Simulation summary

When the reaction O-H* + O-Nb(NtBu)(NEt2)2* → (O)2Nb(NtBu)(NEt2)* + HNEt2 (later ligand exchange; following O-H* + Nb(NtBu)(NEt2)3 → O-Nb(NtBu)(NEt2)2* + HNEt2; the grafted Nb is bonded to one O of the surface) on amorphous SiO2 with 4.1 OH per nm² (1.45 nm² cell) is calculated with HSE06-D3(BJ)//r2SCAN+rVV10 (remark: r2SCAN+rVV10 missed its lab check on barriers; may be largely strain; one patch of a glass that a learned potential made), the E<sub>a</sub> from the initial state of the path is 0.37 eV, the reverse activation energy relative to the adsorbed products is 0.58 eV and the effective activation barrier E<sub>eff</sub> (maximum height of any state above any preceding state, desorption included) is 0.51 eV.